Q: What does LDA give for 4H-niobium(IV) selenide?
A: The DOS near EF (about ±0.4 eV) is 0.746 states/eV per atom.

Task: estimate the rev-vdW-DF2 result for LiGaSe2 (space group P4/nmm) (Pccm order with 0% unlike pairs).
Answer: DOS near EF (about ±0.4 eV) 0.592 states/eV per atom and energy relative to the ordered Ibam structure 290.7 meV per atom

Q: What does r2SCAN give for Al3B3N5Sb (space group Cm) (at 2.5 GPa) (remark: doubtful: the k-mesh, or the interpolation on it, may be too coarse)?
A: The DOS near EF (about ±0.4 eV) is 0.145 states/eV per atom.

Task: estimate the rev-vdW-DF2 result for V2Sn3SSe9 (space group P3m1) (on the lattice of Ta2Sn3SSe9).
Answer: DOS near EF (about ±0.4 eV) 0.456 states/eV per atom, spin polarization P close to the Fermi level 63.13 % and largest atomic spin magnetic moment 1.302 Bohr magnetons

Q: What does r2SCAN give for Fe5Ge3 (space group I4/mcm)?
A: The DOS near EF (about ±0.4 eV) is 0.652 states/eV per atom, the spin polarization P close to the Fermi level is -46.08 % and the largest atomic spin magnetic moment is 2.592 Bohr magnetons.
When Fe5Ge3 (B8_2, P63/mmc) is measured, the ordered moment is 1.9 μB (for Fe, 0 K, 2d site).

Q: What does HSE06 give for Pt4CoNi (space group P4/nmm) (+4.5% shear strain between [110] and [001])?
A: The DOS near EF (about ±0.4 eV) is 0.371 states/eV per atom, the spin polarization P close to the Fermi level is -15.73 %, the largest atomic spin magnetic moment is 2.443 Bohr magnetons, the E_strain is 0.632 meV per atom and the shearing stress (τ) is 3.876 GPa.

Task: estimate the r2SCAN result for Ti2MoSn (space group P42/mmc).
Answer: DOS near EF (about ±0.4 eV) 1.218 states/eV per atom

Q: What does r2SCAN give for Au4FeMnPd3 (space group P-1) (P-1 ordering, 67% unlike pairs)?
A: The DOS near EF (about ±0.4 eV) is 0.471 states/eV per atom, the spin polarization P close to the Fermi level is -38.44 %, the largest atomic spin magnetic moment is 4.317 Bohr magnetons and the energy relative to the ordered Cm structure is -0.665 meV per atom.

Task: estimate the HSE06 result for Ge4Pt2Ta3Zr (space group P1) (P1 ordering, 44% unlike pairs).
Answer: DOS near EF (about ±0.4 eV) 0.284 states/eV per atom

Q: What does BEEF-vdW give for Cu2HfIn2Pt2Ti (space group I-4) (lattice parameters set to HfTiNi2Cu2In2 values)?
A: The DOS near EF (about ±0.4 eV) is 0.515 states/eV per atom.

Q: What does rVV10 give for MnSbSe5 (space group P21/m)?
A: The DOS near EF (about ±0.4 eV) is 0.424 states/eV per atom, the spin polarization P close to the Fermi level is 0.63 % and the largest atomic spin magnetic moment is 3.098 Bohr magnetons.

Q: What does PBEsol give for Au9CuNi2 (space group Cmmm)?
A: The DOS near EF (about ±0.4 eV) is 0.559 states/eV per atom, the modulus of rigidity (Hill average) is 35.64 GPa, the E_VRH is 100.3 GPa, the ν (Hill average) is 0.407, the polycrystalline longitudinal sound velocity is 3.602 km s⁻¹ and the S-wave velocity of the polycrystalline material is 1.426 km s⁻¹.

Task: estimate the HSE06 result for Mn3FeCo2Ni6 (space group Pmm2) (on the lattice of Mn3FePt2Ni6).
Answer: DOS near EF (about ±0.4 eV) 0.334 states/eV per atom, spin polarization P close to the Fermi level -33.71 % and largest atomic spin magnetic moment 3.937 Bohr magnetons

Q: What does r2SCAN give for CuIr4NiW2 (space group P4/nmm) ((001) plane strained biaxially by -1.5%)?
A: The DOS near EF (about ±0.4 eV) is 0.635 states/eV per atom, the E_strain is 7.635 meV per atom and the half-trace of the in-plane stress tensor (compression negative) is -6.022 GPa.

Q: What does LDA give for Co10Mn8NiPd (space group I4/mmm) ((001) plane strained biaxially by +2.4%)?
A: The DOS near EF (about ±0.4 eV) is 1.368 states/eV per atom, the spin polarization P close to the Fermi level is 18.14 % and the largest atomic spin magnetic moment is 2.507 Bohr magnetons.

Task: estimate the r2SCAN result for TaWMo2Co12 (space group P-6m2).
Answer: DOS near EF (about ±0.4 eV) 0.646 states/eV per atom, spin polarization P close to the Fermi level -5.48 % and largest atomic spin magnetic moment 0.685 Bohr magnetons